Simulation summary

PBEsol+DMFT predicts that tetragonal O4 Sn1 V1 (I4<sub>1</sub>md) has a highest long-lived on-site d-electron moment in the paramagnetic (PM) phase of 0.998 μB and a largest instantaneous d-electron local moment of 1.527 μB. PBEsol+DMFT predicts that trigonal Ba1 O6 Rh1 Te1 (P312) has a highest long-lived on-site d-electron moment in the paramagnetic (PM) phase of 0.802 μB and a largest instantaneous d-electron local moment of 1.409 μB. PBEsol+DMFT predicts that monoclinic Ni1 S6 Ta2 (C2/m) has a highest long-lived on-site d-electron moment in the paramagnetic (PM) phase of 0.014 μB, a largest instantaneous d-electron local moment of 0.982 μB and a mass enhancement factor of 1.024. PBEsol+DMFT gives a (10-10) film of Mg6MnGa2 (about 14 Å thick (on the ordered crystal's own axes), with Sn for the outermost Ga) a highest long-lived on-site d-electron moment in the paramagnetic (PM) phase of 3.236 μB and a largest instantaneous d-electron local moment of 3.392 μB. PBEsol+DMFT gives neutral interstitial vanadium in trigonal S8 Ta1 V1 W2 (P3m1) (36-atom simulation cell) a highest long-lived on-site d-electron moment in the paramagnetic (PM) phase of 3.387 μB and a largest instantaneous d-electron local moment of 3.501 μB. PBEsol+DMFT gives V4N3 (I4/mmm) a highest long-lived on-site d-electron moment in the paramagnetic (PM) phase of 0.328 μB and a largest instantaneous d-electron local moment of 1.800 μB. PBEsol+DMFT gives substitutional P on the O site in tetragonal molybdenum oxytetrachloride (MoOCl<sub>4</sub>) (I4) (site fraction 1/4) a highest long-lived on-site d-electron moment in the paramagnetic (PM) phase of 0.455 μB and a largest instantaneous d-electron local moment of 1.730 μB. PBEsol+DMFT gives a tetragonal Fe1 Mn2 V3(1 1 0) slab (P4/mmm) (t<sub>film</sub> = 8.0 Å) a highest long-lived on-site d-electron moment in the paramagnetic (PM) phase of 1.926 μB, a largest instantaneous d-electron local moment of 2.778 μB and a mass enhancement factor of 2.365. PBEsol+DMFT gives the (10-10) surface of CsVMo2O8 (P-3m1) (4.9 Å film) a highest long-lived on-site d-electron moment in the paramagnetic (PM) phase of 0.838 μB and a largest instantaneous d-electron local moment of 1.693 μB. PBEsol+DMFT gives cubic Co2 Ga1 Ti1 (Fm-3m) a highest long-lived on-site d-electron moment in the paramagnetic (PM) phase of 0.365 μB and a largest instantaneous d-electron local moment of 1.577 μB. PBEsol+DMFT predicts that a (10-10) slab of hexagonal strontium nickelate (SrNiO<sub>3</sub>) (P6<sub>3</sub>mc) (t<sub>film</sub> = 4.6 Å) has a highest long-lived on-site d-electron moment in the paramagnetic (PM) phase of 0.000 μB and a largest instantaneous d-electron local moment of 1.176 μB. PBEsol+DMFT gives orthorhombic Co2 Rh6 Ru1 (Immm) a highest long-lived on-site d-electron moment in the paramagnetic (PM) phase of 0.545 μB, a largest instantaneous d-electron local moment of 1.634 μB and a mass enhancement factor of 1.435. PBEsol+DMFT gives a neutral Mn antisite on the Ga site in tetragonal Fe1 Ga1 Mn1 (I4mm) (27-atom simulation cell) a highest long-lived on-site d-electron moment in the paramagnetic (PM) phase of 2.781 μB and a largest instantaneous d-electron local moment of 3.119 μB. PBEsol+DMFT predicts that substitutional Mn on the Cr site (site 2 of 2) in monoclinic C3 Cr1 Ta1 Ti1 (Cm) (site fraction 1/4) (remark: doubtful: the cells may differ in a second way, such as a distortion that only some of them made, so their differences needn't come from the stated change) has a highest long-lived on-site d-electron moment in the paramagnetic (PM) phase of 1.991 μB. PBEsol+DMFT predicts that rhombohedral N7 V3 Zr4 (R3m) has a highest long-lived on-site d-electron moment in the paramagnetic (PM) phase of 1.861 μB and a largest instantaneous d-electron local moment of 2.392 μB. PBEsol+DMFT gives orthorhombic Cr1 In2 O8 Te1 (Cmmm) a highest long-lived on-site d-electron moment in the paramagnetic (PM) phase of 2.039 μB and a largest instantaneous d-electron local moment of 2.370 μB. PBEsol+DMFT gives substitutional Pb on the Al site in tetragonal Al1 Fe1 Si1 (I4mm) (site fraction 1/9) a highest long-lived on-site d-electron moment in the paramagnetic (PM) phase of 0.794 μB and a largest instantaneous d-electron local moment of 1.764 μB. PBEsol+DMFT gives a neutral H interstitial in Fe4Pt3Pd (P4/mmm) (32-atom cell) a highest long-lived on-site d-electron moment in the paramagnetic (PM) phase of 2.705 μB and a largest instantaneous d-electron local moment of 2.892 μB. PBEsol+DMFT gives substitutional Ge on the Si site (next to 8 Mn and 6 Si) in tetragonal Mn3 Si4 (I4/mmm) (site fraction 1/20) a highest long-lived on-site d-electron moment in the paramagnetic (PM) phase of 0.503 μB and a largest instantaneous d-electron local moment of 1.875 μB. PBEsol+DMFT gives a cubic Fe2 In1 Nb1(1 1 0) slab (Fm-3m) (t<sub>film</sub> = 8.6 Å) a highest long-lived on-site d-electron moment in the paramagnetic (PM) phase of 1.454 μB, a largest instantaneous d-electron local moment of 2.200 μB and a mass enhancement factor of 2.669. PBEsol+DMFT gives tetragonal Cr1 Ni1 P2 Sr1 (I-4m2) a highest long-lived on-site d-electron moment in the paramagnetic (PM) phase of 0.742 μB and a largest instantaneous d-electron local moment of 2.108 μB. PBEsol+DMFT predicts that a tetragonal Cr1 Mo3(1 1 0) slab (P4/mmm) (t<sub>film</sub> = 4.3 Å) has a highest long-lived on-site d-electron moment in the paramagnetic (PM) phase of 0.387 μB, a largest instantaneous d-electron local moment of 2.073 μB and a mass enhancement factor of 1.222. PBEsol+DMFT predicts that the (100) surface of FePdP (P4/nmm) (5.4 Å film) has a highest long-lived on-site d-electron moment in the paramagnetic (PM) phase of 1.665 μB, a largest instantaneous d-electron local moment of 2.256 μB and a mass enhancement factor of 3.102. PBEsol+DMFT predicts that a rhombohedral Al1 Co1 F6(10-10) slab (R-3) (t<sub>film</sub> = 4.3 Å) has a highest long-lived on-site d-electron moment in the paramagnetic (PM) phase of 3.818 μB and a largest instantaneous d-electron local moment of 3.839 μB. PBEsol+DMFT predicts that the (010) surface of HfW2RuO8 (Cmm2) (6.9 Å film) has a highest long-lived on-site d-electron moment in the paramagnetic (PM) phase of 0.832 μB, a largest instantaneous d-electron local moment of 1.567 μB and a mass enhancement factor of 2.031. PBEsol+DMFT gives substitutional Mn on the Ti site in Heusler TiCo<sub>2</sub>Al (Fm-3m) (site fraction 1/8) a highest long-lived on-site d-electron moment in the paramagnetic (PM) phase of 3.237 μB and a largest instantaneous d-electron local moment of 3.450 μB. PBEsol+DMFT gives monoclinic Co2 Fe3 Ga1 (C2/m) a highest long-lived on-site d-electron moment in the paramagnetic (PM) phase of 2.163 μB and a largest instantaneous d-electron local moment of 2.528 μB. PBEsol+DMFT predicts that substitutional Cu on the Ni site (next to 12 Ni) in cubic Co1 Ni7 (Fm-3m) (site fraction 1/28) has a highest long-lived on-site d-electron moment in the paramagnetic (PM) phase of 1.391 μB and a largest instantaneous d-electron local moment of 1.788 μB. PBEsol+DMFT gives substitutional Sn on the Al site (next to 3 Al, 1 Hf and 12 Mn) in trigonal Al3 Hf1 Mn8 (P3m1) (site fraction 1/9) a highest long-lived on-site d-electron moment in the paramagnetic (PM) phase of 1.511 μB and a largest instantaneous d-electron local moment of 2.499 μB. PBEsol+DMFT predicts that HfCo2BSi (I4mm) has a highest long-lived on-site d-electron moment in the paramagnetic (PM) phase of 0.112 μB, a largest instantaneous d-electron local moment of 1.389 μB and a mass enhancement factor of 1.196. PBEsol+DMFT gives cubic cesium manganese chloride a highest long-lived on-site d-electron moment in the paramagnetic (PM) phase of 4.864 μB and a largest instantaneous d-electron local moment of 4.877 μB. PBEsol+DMFT gives tetragonal Ga1 Pd2 Y3 (P4/mmm) a highest long-lived on-site d-electron moment in the paramagnetic (PM) phase of 0.000 μB, a largest instantaneous d-electron local moment of 0.746 μB and a mass enhancement factor of 1.005.